Calculated properties

crystal  symmetry  case  method  result
hexagonal BN  -  +1% uniaxial strain parallel to [11-20]  LDA  energy relative to the unstrained cell 2.296 meV/atom; uniaxial stress, positive in tension 8.369 GPa
Sn3HfO8  P2/m, No. 10  (001) in-plane biaxial strain of +2.4%, no out-of-plane cell relaxation  PET-MAD-S 1.6 (machine-learned potential)  energy relative to the unstrained cell 21.00 meV/atom; mean in-plane stress, positive in tension 10.81 GPa
SnGeSi6  R3m, No. 160  +1.2% (0001) biaxial strain  GFN1-xTB (tight binding)  energy relative to the unstrained cell 3.114 meV/atom; mean in-plane stress, positive in tension 1.805 GPa
C3Si2  R3m, No. 160  +1.5% (0001) biaxial strain  PET-OMAD-S (machine-learned potential)  energy relative to the unstrained cell 7.536 meV/atom; mean in-plane stress, positive in tension 7.981 GPa
ZrSiTe  P4/nmm, No. 129  -0.5% (100) biaxial strain  PBE+D3(BJ)  energy relative to the unstrained cell 0.574 meV/atom; mean in-plane stress, positive in tension -0.879 GPa
La2YLuO6  P3m1  +1% uniaxial strain along [0001]  MACE-MPA-0 (machine-learned potential)  energy relative to the unstrained cell 0.490 meV/atom; uniaxial stress, positive in tension 1.055 GPa
Bi2S3  -  isolated sheet, biaxially strained in plane by -1%  PET-OMat-S (machine-learned potential)  energy relative to the unstrained cell 0.937 meV/atom; mean in-plane stress, positive in tension -0.372 N/m
ZnCd4Te5  Imm2, No. 44  -2% (001) biaxial strain  PBE  energy relative to the unstrained cell 3.978 meV/atom; mean in-plane stress, positive in tension -0.896 GPa